* Sb4SiSe4 [P-3m1]: r2SCAN+rVV10 formation energy per atom -0.11 eV per atom
* Sb$_{4}$Te$_{3}$Se$_{3}$ [Cm]: r2SCAN+D4 formation energy per atom -0.21 eV per atom
* Tb$_{2}$NiRh$_{2}$ [Cmce]: r²SCAN formation energy per atom -0.71 eV per atom
* Cu$_{2}$BeGeTe$_{4}$ [I$\bar{4}$]: HSE06+D3 formation energy per atom -0.21 eV per atom